compound  case  theory  remark  result
bare Cu2O(111)  Hf atom (in C13H17HfO; bonded to O and 10 C, and to O of the surface) of reacted Hf(MeCp)2Me(OMe) (split into C13H17HfO (on O) and CH3 (on Cu)), coverage 0.81 per nm²  r2SCAN ΔSCF on r2SCAN+rVV10 geometries  not checked against measurements; another termination may be more stable; the surface is metastable, as it has a lower form; includes a rearrangement of the slab; other products may be lower; less sure for a transition metal in a compound  initial-state part of the Hf 4f7/2 shift (relative to Hf bonded to O and 11 C in gaseous Hf(MeCp)2Me(OMe)) 1.99 eV
(0001) surface of ruthenium with every fcc hollow occupied by one hydrogen atom  Hf atom (in C16H41HfN4, which has no bond to the surface; bonded to 4 N) of reacted Hf(NEt2)4 (turned into C16H41HfN4 (with H from the slab, with no bond to the surface)), coverage 0.63 per nm²  r2SCAN ΔSCF on r2SCAN+rVV10 geometries  not checked against measurements; other products may be lower; less sure for a transition metal in a compound  initial-state part of the Hf 4f7/2 shift (relative to Hf bonded to 4 N in gaseous Hf(NEt2)4, after adding the adsorbate-free surface's work function) 2.65 eV
fluorinated monoclinic HfO2(-111), with 18.3 F per nm²  surface Hf atom (bonded to 4 F and 4 O; 2.3 Å below the adsorbate-free surface's top heavy atom) beside intact adsorbed AlMe2Cl, coverage 0.76 per nm²  r2SCAN ΔSCF on r2SCAN+rVV10 geometries  its lab check passed, but had no case like this; the surface is metastable, as it has a lower form; a bond of the surface opens; less sure for a transition metal in a compound  initial-state part of the Hf 4f7/2 shift (relative to the substrate's own line) 0.99 eV